Task: estimate the MACE-MPA-0 (machine-learned potential) result for the Ca-Mg-In compound CaMgIn in P4/nmm.
Answer: C44 20.44 GPa and νH 0.296

Task: estimate the MEAM (force field) result for the Fe-Pt compound Fe3Pt in I4/mmm.
Answer: C44 89.00 GPa and νH 0.374

Task: estimate the PET-MAD-S 1.6 (machine-learned potential) result for the Sr-Hg-Pb compound Sr4HgPb2 in R-3m.
Answer: C44 20.78 GPa, νH 0.200, longitudinal wave speed cL in a polycrystal 2.989 km s⁻¹, polycrystalline shear wave velocity 1.831 km s⁻¹ and Debye temperature from elastic constants 179.4 K

Task: estimate the PET-MAD-S 1.6 (machine-learned potential) result for the Ba-Ga-Bi compound Ba6GaBi2 in P-62m.
Answer: C44 12.99 GPa, highest Gamma-point phonon wavenumber of the calculated cell 106.7 cm⁻¹, νH 0.270, longitudinal wave speed cL in a polycrystal 2.630 km s⁻¹, polycrystalline shear wave velocity 1.478 km s⁻¹ and Debye temperature from elastic constants 139.2 K

Task: estimate the MACE-MPA-0 (machine-learned potential) result for chromium niobium molybdenum nitride (Cr2NbMoN4) in P3m1.
Answer: C44 122.9 GPa, νH 0.312, longitudinal wave speed cL in a polycrystal 8.329 km s⁻¹, polycrystalline shear wave velocity 4.357 km s⁻¹ and Debye temperature from elastic constants 685.0 K

Task: estimate the PET-OMat-S (machine-learned potential) result for ruthenium zinc silicide (RuZn2Si) in P63/mmc.
Answer: C44 64.44 GPa, νH 0.327, longitudinal wave speed cL in a polycrystal 5.280 km s⁻¹, polycrystalline shear wave velocity 2.679 km s⁻¹ and Debye temperature from elastic constants 362.6 K

Q: What does PET-OMat-S (machine-learned potential) give for the Mg-Au-Zn-Al compound MgAu4Zn2Al in R-3m?
A: The C44 is 9.21 GPa, the νH is 0.428, the longitudinal wave speed cL in a polycrystal is 3.116 km s⁻¹, the polycrystalline shear wave velocity is 1.104 km s⁻¹ and the Debye temperature from elastic constants is 146.0 K.

Q: What does SevenNet-l3i5 (machine-learned potential) give for iron gallium silicide (Fe3GaSi2) in P6/mmm?
A: The C44 is 70.23 GPa and the νH is 0.284.

Task: estimate the SevenNet-0 (machine-learned potential) result for the Ag-Cu-Zn compound AgCu5Zn4 in P4/mmm.
Answer: C44 39.40 GPa and νH 0.443

Q: What does MACE-MPA-0+D3(BJ) (machine-learned potential) give for PbBiLaSnO6 in R3?
A: The C44 is 34.60 GPa, the highest Gamma-point phonon wavenumber of the calculated cell is 558.9 cm⁻¹, the νH is 0.360, the longitudinal wave speed cL in a polycrystal is 3.794 km s⁻¹, the polycrystalline shear wave velocity is 1.774 km s⁻¹ and the Debye temperature from elastic constants is 236.0 K.

Task: estimate the MACE-MPA-0 (machine-learned potential) result for the Mo-Co compound MoCo2 in P63/mmc.
Answer: C44 85.28 GPa, νH 0.304, longitudinal wave speed cL in a polycrystal 5.874 km s⁻¹, polycrystalline shear wave velocity 3.116 km s⁻¹ and Debye temperature from elastic constants 451.4 K

Task: estimate the PET-OMat-S (machine-learned potential) result for cesium scandium cadmium chloride (CsScCdCl6) in P312.
Answer: C44 5.07 GPa, νH 0.326, longitudinal wave speed cL in a polycrystal 2.839 km s⁻¹, polycrystalline shear wave velocity 1.442 km s⁻¹ and Debye temperature from elastic constants 147.6 K